Computed values

According to hybrid DFT (HSE06), Ag on Si's site in diamond cubic Si [Fd-3m] (charge -2, spin 1/2, about C1 symmetry, nucleus: Si with 3 Si at 2.31 to 2.36 Å and 1 Ag at 2.40 Å, 3.79 Å from the atom with the most spin) (remark: the isotropic part lacks core polarization) has an isotropic ²⁹Si hyperfine parameter A$_{iso}$ of -99.5 MHz and a ²⁹Si anisotropic HFCC A$_{aniso}$ (A∥ = A$_{iso}$ + 2A_aniso) of -16.2 MHz.
According to hybrid DFT (HSE06), a carbon–silicon divacancy (VC–VSi) in 4H-silicon carbide (4H polytype, charge +1, spin 3/2, on the hexagonal site of C and the hexagonal site of Si, about C3v symmetry, nucleus: Si with 3 C at 1.86 to 1.87 Å, 3.27 Å from the atom with the most spin, mean of 3 alike) (remark: a state with opposed spins is lower; not HSE06's ground state; the isotropic part lacks core polarization) has an isotropic ²⁹Si hyperfine parameter A$_{iso}$ of -1.15 MHz and a ²⁹Si anisotropic HFCC A$_{aniso}$ (A∥ = A$_{iso}$ + 2A_aniso) of -0.37 MHz.
According to hybrid DFT (HSE06), a Ge vacancy (VGe) in zinc blende SiGe [F$\bar{4}$3m] (an ordered alloy, charge -1, spin 1/2, about Cs symmetry, nucleus: Si with 4 Ge at 2.40 to 2.43 Å, 4.14 Å from the atom with the most spin) (remark: a lower, rearranged state exists; the state is in doubt; the ground state is unsure; the isotropic part lacks core polarization) has an isotropic ²⁹Si hyperfine parameter A$_{iso}$ of -26.5 MHz and a ²⁹Si anisotropic HFCC A$_{aniso}$ (A∥ = A$_{iso}$ + 2A_aniso) of -4.86 MHz.
According to DD-PBE0 on HSE06 geometries, the As–P complex (AsSi–PSi) in low quartz (silica) (charge -1, spin 1/2, about C1 symmetry, nucleus: Si with 4 O at 1.59 to 1.63 Å, 3.11 Å from the atom with the most spin) (remark: this charge is never the stable one; the isotropic part lacks core polarization) has an isotropic ²⁹Si hyperfine parameter A$_{iso}$ of -13.9 MHz and a ²⁹Si anisotropic HFCC A$_{aniso}$ (A∥ = A$_{iso}$ + 2A_aniso) of -1.26 MHz.
At the PBEsol on HSE06 geometries level, C on N's site next to C on Si's site in β-Si3N4 [P63/m] (charge 0, spin 1/2, on the N site with 3 Si at a mean 1.73 Å, about Cs symmetry, nucleus: Si with 3 N at 1.72 to 1.75 Å and 1 C at 1.86 Å, 1.86 Å from the atom with the most spin) (remark: the isotropic part lacks core polarization) shows an isotropic ²⁹Si hyperfine parameter A$_{iso}$ of 32.4 MHz and a ²⁹Si anisotropic HFCC A$_{aniso}$ (A∥ = A$_{iso}$ + 2A_aniso) of -1.68 MHz.